First-principles data

tetragonal KCoO2 (P4/nmm, #129) was studied in HSE06 (remark: not the ground state), where its maximum site-projected spin moment equals 2.925 Bohr magnetons.
orthorhombic PtAsO2F6 (Cmmm, #65) was studied in HSE06+D3(BJ), where its maximum site-projected spin moment equals 0.446 Bohr magnetons.
Within LC-ωPBE, rhombohedral Cr2O3 (R-3c, #167) (remark: not the ground state) is found to have a maximum site-projected spin moment of 2.615 Bohr magnetons. Measurements on it find an ordered moment of 2.8 μB (corundum, for Cr, neutron diffraction).
rhombohedral CoTaO3 (R-3, #148) was studied in r²SCAN+rVV10, where its maximum site-projected spin moment equals 2.016 Bohr magnetons.